Calculated properties

With MACE-MPA-0 (machine-learned potential), we obtain for Zr2Sn (I4/mcm) (remark: without LO-TO splitting) a maximum zone-center phonon frequency (no LO-TO splitting) of 172 cm^-1.
Calculations on Al3Cu3SeS5 (P31m, no. 157) with PBEsol (remark: without LO-TO splitting) yield a maximum zone-center phonon frequency (no LO-TO splitting) of 498 cm^-1.
Calculations on PbGeSi6 (Cm, no. 8) with MACE-MPA-0 (machine-learned potential) (remark: without LO-TO splitting) yield a maximum zone-center phonon frequency (no LO-TO splitting) of 412 cm^-1.
With PET-OMAD-S (machine-learned potential), we obtain for TiV4C4 (I4/m, no. 87) (remark: without LO-TO splitting) a maximum zone-center phonon frequency (no LO-TO splitting) of 738 cm^-1.
With r2SCAN, we obtain for Cu2Pt (P-3m1, no. 164) (remark: without LO-TO splitting) a maximum zone-center phonon frequency (no LO-TO splitting) of 248 cm^-1.
With r2SCAN, we obtain for Mn4C5 (I4/m, no. 87) (remark: without LO-TO splitting) a maximum zone-center phonon frequency (no LO-TO splitting) of 634 cm^-1.
Calculations on NaP3 (I4/mcm) with r2SCAN+D3(BJ)-ATM (remark: without LO-TO splitting) yield a maximum zone-center phonon frequency (no LO-TO splitting) of 798 cm^-1.
Calculations on HP-Bi2O3 (P31c) with r2SCAN (remark: without LO-TO splitting) yield a maximum zone-center phonon frequency (no LO-TO splitting) of 566 cm^-1.